Simulation summary

* trigonal NiCo₄Rh [P3m1, trigonal], +2.25% uniaxial strain along [1-100]: PET-OMat-S (machine-learned potential) strain-induced change in total energy 4.905 meV/atom, uniaxial stress (tension positive) 5.950 GPa